Simulation summary

At the DFT (LDA) level, layered hexagonal (held flat) Al0.67Sc0.33N with Ga on 8.33% of the cation sites (clamped to the wurtzite phase's (0001) plane at +3% biaxial strain, one quasi-random Al28Sc16Ga4N48 cell) (remark: not checked against measurements) shows a unit-cell parameter a of 3.345 Å and a c of 4.328 Å.
At the r2SCAN+rVV10 level, polar orthorhombic (Pca21) ZrO2 ((011) film at -1% biaxial strain) (remark: not checked against measurements) shows a unit-cell parameter a of 5.218 Å, a b-axis length of 5.063 Å and a c of 5.077 Å.
According to DFT (LDA), Ca/Ge co-doped zinc-blende GaN (16.7% Ca and 16.7% Ge, as fractions of cation sites) (σ = 0, single SQS configuration, Ga32Ca8Ge8N48) (remark: not checked against measurements) has a unit-cell parameter a of 4.562 Å.
According to r2SCAN+rVV10, the 180° domain wall on (010) in polar orthorhombic (Pca21) Hf0.875Ce0.125O2 (phase flip of the tetragonal pattern, polar layers coincident across the wall, Pbca-like local stacking, a single random decoration of 168 lattice sites) has a monodomain lattice parameter a of 5.270 Å, a lattice constant b (of a single domain) of 5.075 Å and a unit-cell edge c of a single domain of 5.104 Å.